{"formula": "CH3C(C)(CH3)NH2(ads) → CH3C(C)CH3(ads) + NH2(ads) on Ru(0001)", "xc": "rev-vdW-DF2", "remark": "not checked against measurements", "surface reaction energy ΔE, each adsorbate in its own cell [eV]": -0.39}